Computed values

We ran r2SCAN meta-GGA on orthorhombic ZnGaSnBi$_3$ (No. 44) (+6.75% shear strain between [001] and [100]) and found that its density of states N(E) averaged over approximately E$_F$ ± 0.2 eV is 0.119 states/eV per atom, its E(ε) − E(0) is 12.14 meV atom⁻¹ and its shear stress component is 1.699 GPa. We ran r2SCAN meta-GGA on tetragonal Ba$_2$Pt$_2$Pd$_2$Sb$_3$ (No. 119) and found that its density of states N(E) averaged over approximately E$_F$ ± 0.2 eV is 0.414 states/eV per atom, its Hill-averaged shear modulus G$_H$ is 30.44 GPa, its E$_{VRH}$ is 81.19 GPa, its elastic tensor component C$_{11}$ is 119.5 GPa, its elastic tensor component C$_{12}$ is 50.77 GPa and its elastic tensor component C$_{13}$ is 65.59 GPa. When monoclinic Ag$_2$CaSnO$_4$ (No. 10) is calculated with GGA-PBEsol, the density of states N(E) averaged over approximately E$_F$ ± 0.2 eV is 0.312 states/eV per atom. When tetragonal CaLaNi$_4$As$_4$ (No. 123) is calculated with PBEsol+SOC, the density of states N(E) averaged over approximately E$_F$ ± 0.2 eV is 0.533 states/eV per atom. We ran r2SCAN meta-GGA on Zr4GaSnC2 (P-6m2) and found that its density of states N(E) averaged over approximately E$_F$ ± 0.2 eV is 0.293 states/eV per atom. We ran r2SCAN meta-GGA on tetragonal dihafnium nitride (No. 141) (+0.8% uniaxial strain along [110]) and found that its density of states N(E) averaged over approximately E$_F$ ± 0.2 eV is 0.407 states/eV per atom, its E(ε) − E(0) is 0.675 meV atom⁻¹ and its stress along the uniaxial loading direction (positive for tension) is 1.821 GPa. When tetragonal ScMnAu$_2$ (No. 123) (on the lattice of ScMnPt2) is calculated with GGA-PBEsol, the density of states N(E) averaged over approximately E$_F$ ± 0.2 eV is 0.835 states/eV per atom, the average Fermi velocity is 3.849 10⁵ m/s, the spin polarization near the Fermi level is -69.61 %, the maximum site-projected spin moment is 2.810 μ_B and the element-resolved orbital moment for the most magnetic element is 0.030 μ_B. We ran PBEsol+SOC on CuFeBi (P4/nmm) and found that its density of states N(E) averaged over approximately E$_F$ ± 0.2 eV is 0.454 states/eV per atom, its maximum site-projected spin moment is 2.481 μ_B and its maximum magnitude of the site-projected orbital moment is 0.116 μ_B. We ran SOGGA on trigonal HfCo$_2$NiSi$_5$ (No. 156) and found that its density of states N(E) averaged over approximately E$_F$ ± 0.2 eV is 0.392 states/eV per atom. We ran r2SCAN meta-GGA on trigonal Fe$_2$Sn (No. 164) and found that its density of states N(E) averaged over approximately E$_F$ ± 0.2 eV is 0.754 states/eV per atom, its spin polarization near the Fermi level is -62.04 % and its maximum site-projected spin moment is 2.931 μ_B. We ran GGA-PBEsol on rhombohedral Cu$_2$RhI$_6$ (No. 148) and found that its density of states N(E) averaged over approximately E$_F$ ± 0.2 eV is 1.110 states/eV per atom. When orthorhombic Sc$_5$Sb$_4$S (No. 71) is calculated with MS-B86bl, the density of states N(E) averaged over approximately E$_F$ ± 0.2 eV is 0.259 states/eV per atom.